Calculated properties

PtIr2Rh9 (P4/mmm, tetragonal) was studied in r2SCAN meta-GGA, where its g(E_F) equals 1.17 per eV per atom.